MGGAC predicts that PbGeAl2F10 in No. 5 has a mean electron effective mass of 1.63 m_e.

PBEsol gives Mg2Cd4Se4TeS in Cm a mean electron effective mass of 0.11 m_e.

PBEsol gives W4Se5O3 in No. 8 a mean electron effective mass of 0.48 m_e.

HSE06+D3(BJ) gives C4H16Cl6N2Pt in No. 71 (uniaxial [100] strain of -2.4%, laterally clamped) (remark: doubtful) a mean electron effective mass of 1.39 m_e.

rev-vdW-DF2 predicts that W3Se2Te4 in No. 156 (uniaxial strain ∥ [1-100]: -0.8%) has a mean electron effective mass of 0.46 m_e.

HSE06+D3(BJ) predicts that C4Br2F6Te in C2/c (on the lattice of C4Cl2F6Te) has a mean electron effective mass of 3.50 m_e.

r2SCAN+D3(BJ) predicts that COSe in No. 160 (+1.5% (10-10) biaxial strain) (remark: doubtful) has a mean electron effective mass of 1.56 m_e.

HSE06 gives AlGa3N4 in No. 38 a mean electron effective mass of 0.24 m_e.